First-principles data

clean Mo(110) surface, surface Mo atom (bonded to 10 Mo, and to Al of the adsorbate; 0.1 Å below the adsorbate-free surface's top heavy atom; one of 2 alike) beside reacted AlMe2(OiPr) (split into C4H10AlO (on Mo) and CH3 (on Mo)), adsorbate coverage of 0.89 per nm²
functional: PBEsol ΔSCF on r2SCAN+rVV10 geometries
remark: its lab check passed, but had no case like this; other products may be lower
core-level Mo 3d5/2 binding energy (from the Fermi level, calibrated to one measured line): 227.43 eV
core-level Mo 3d5/2 binding-energy shift (relative to the substrate's own line): -0.47 eV